Simulation summary

amorphous InGaZnO4 (cooled at 270 K/ps), Zn atom (bonded to 4 O; 3.92 Å from the defect) at an O vacancy (charge +2; the missing O was bonded to 2 Ga and 1 Zn; nearest metals Ga at 2.1 Å, Ga at 2.7 Å, Zn at 2.7 Å, Ga at 3.4 Å and Zn at 3.9 Å) by DFT-r2SCAN (remark: such values missed their lab check; a learned potential made the glass) -> quadrupole coupling C_Q of ⁶⁷Zn -26.3 MHz, field-gradient asymmetry η 0.10
amorphous SiO2 with 4.1 OH per nm², reaction [C5H9O2]* + HfCp(NMe2)3 → NMe2* + [C5H9O2]Hf(C5H5)(NMe2)2 (HfCp(NMe2)3 = (cyclopentadienyl)tris(dimethylamido)hafnium) at a full inhibitor layer of pivalic acid (bound by tBuCOOH + OH* → C5H9O2* + H2O; 2.8 per nm²), less one molecule per cell,, 1.45 nm² cell, gas at 10 Pa by transition-state theory on optB88-vdW//r²SCAN+rVV10 (remark: not checked against measurements; from a constrained structure, not a true saddle; one patch of a glass that a learned potential made; the slab has a lower form; with estimated vibrations) -> log10 of the rate constant of the reaction from the adsorbed state in s⁻¹ (250 °C) -8.4